Simulation summary

At the DFT-PBEsol level, Br1 H3 Yb2 [P-3m1, No. 164] (on the lattice of Eu2H3Br) shows an average nearest-neighbour interatomic distance of 2.445 Å and a mean bond length between the Yb site and its 4 nearest neighbours of 2.293 Å.
According to r2SCAN+D3(BJ)-ATM, In2Si2S5O [Cm] has a theoretical E_g of 1.47 eV.
According to DFT (LDA), Al3 Pt2 U1 [P6/mmm, No. 191] (remark: not the ground state) has a frequency of the lowest Γ-point optical mode (negative values denote imaginary frequencies) of 75.81 cm^-1.
According to MACE-MPA-0 (machine-learned potential), Cr2 V2 W1 [R-3m, No. 166] has a C44 of 113.6 GPa, a Hill-averaged Poisson ratio of 0.357, a v_L (polycrystal) of 6.338 km/s, a transverse wave speed c_T in a polycrystalline solid of 2.990 km/s and a Debye temperature Θ_D from the average sound velocity of 423.2 K.
According to HSE06+D3, Bi1 I1 Se1 [P2₁/m, No. 11] has a theoretical E_g of 1.92 eV. Measurements on Bi1 I1 Se1 (SbSI type, Pnma) find a band gap of 1.32 eV.
At the HSE03 level, C15 UIr₂ shows a theoretical E_g of 0.00 eV. In the lab, UIr2 (Fd-3m) shows a band gap of 0 eV (a metal, no gap).
At the rVV10 level, C1 F2 O1 S1 [P2₁/c, No. 14] shows an electron effective mass of 3.40 m_0.
At the DFT-HSE06 level, K2NbVS4 [P-6m2] shows a theoretical direct gap E_g,dir of 0.432 eV.